Calculations on MoH2(EtCp)2 adsorbed on Mo(110) with detailed balance with unit sticking on RPBE//rev-vdW-DF2 (remark: the same calculation in rev-vdW-DF2 missed its lab check on binding energies) yield a log10 of the desorption rate constant in s⁻¹ (200 °C) of -6.1, a log10 of the desorption rate constant in s⁻¹ (300 °C) of -1.9 and a log10 of the desorption rate constant in s⁻¹ (400 °C) of 1.1.